Simulation summary

Within r2SCAN, Hf16Mo16(CN)C31 (R3m) (nonmagnetic calculation) is found to have a crystallographic density D_x of 10.73 g/cm³, a cohesive energy of the solid of 7.24 eV atom⁻¹ and a density of states at the Fermi level of 0.099 per eV per atom.

Within HSE06, Sc4In2O9 (P-3c1) is found to have a volume per atom of 12.0 Å^3/atom.